We ran r2SCAN with HSE06 band edges on the O_i defect in Na2PdO2 [Immm] (remark: further charges may be stable) and found that its no-phonon line energy for hole trapping by the defect in charge state -1 is 1.67 eV, its structural relaxation energy after a defect of charge -1 captures a hole is 0.54 eV, its mean phonon energy E_ph for capture of a hole by the -1 charge state is 31 meV, its lower limit of the Huang-Rhys parameter for hole capture at q = -1 is 17.6, its classical activation barrier to radiationless hole capture at a centre of charge -1 is 0.60 eV and its free-to-bound emission peak (radiative hole capture, initial q = -1) is 1.14 eV.
When a random substitutional alloy of AlSbAs (As content 63.6%) [F-43m] is calculated with HSE06, the calculated band gap in the presence of spin-orbit coupling is 1.68 eV and the calculated band gap bowing parameter is 0.84 eV.
When F vacancy in CdSnF6 [R-3] is calculated with DD-RSH-CAM, the transition level (−/+) above E_v is 7.87 eV and the transition level (−/+) below E_c is 2.48 eV.
When the (100) surface of AsO2 [Pnma] (ending in O (out of 3 O) over As, 2 O (out of 3 O) and As, from the bulk band edges) is calculated with HSE06, the EA is 4.55 eV.
We ran r2SCAN with HSE06 band edges on the Ta_Hf defect in cotunnite hafnium oxide and found that its no-phonon line energy for hole trapping by the defect in charge state 0 is 4.18 eV, its structural relaxation energy after a defect of charge 0 captures a hole is 0.85 eV, its mean phonon energy E_ph for capture of a hole by the 0 charge state is 63 meV, its lower limit of the Huang-Rhys parameter for hole capture at q = 0 is 13.6, its classical activation barrier to radiationless hole capture at a centre of charge 0 is 3.25 eV and its free-to-bound emission peak (radiative hole capture, initial q = 0) is 3.33 eV.
When N on S's site in BaLaAgSe2S [Cmcm] is calculated with r2SCAN+rVV10 with HSE06 band edges, the number of unpaired electrons in the 0 charge state is 1 and the number of unpaired electrons in the -1 charge state is 0.00.
We ran r²SCAN on the (10-11) surface of CaAg4Sb2 [R-3m] (ending in half a plane of Ca over Ag) and found that its outward shift δz of outer Ca atoms with respect to mid-slab is -0.35 Å.
We ran r²SCAN on the (0001) surface of Mn2S3 [R-3] (ending in half a plane of Mn over 3 S) and found that its isotropic surface stress f (tensile positive) is -0.1 N/m.
When interstitial H in ZnBe2Se3 [Cc] is calculated with HSE06, the transition level (−/+) above E_v is 1.61 eV and the transition level (−/+) below E_c is 1.93 eV.
We ran r²SCAN on Ge on La's site next to a vacancy of O in hexagonal La2O3 [P-3m1] and found that its metastable triple donor level (2+/3+) above E_v is 2.95 eV, its metastable double donor level (+/2+) above E_v is 1.21 eV, its metastable donor level (0/+) above E_v is 3.54 eV, its metastable acceptor level (−/0) above E_v is 3.20 eV, its metastable double acceptor level (2−/−) above E_v is 3.69 eV and its metastable triple acceptor level (3−/2−) above E_v is 3.44 eV.
When the H_i defect in Ca3Ge4 [P6_3/m] (at the chemical potential limit most favorable to the defect) is calculated with r2SCAN with HSE06 band edges (remark: further charges may be stable), the E_f(q = +1, E_F = E_VBM) is 0.63 eV, the E_f(q = 0, E_F = E_VBM) is 1.07 eV and the E_f(q = -1, E_F = E_VBM) is 1.50 eV.
When the neutral V_Co defect in U2Co3Si [P6_3/mmc] (under cobalt-rich conditions) is calculated with r²SCAN, the formation energy is 2.02 eV.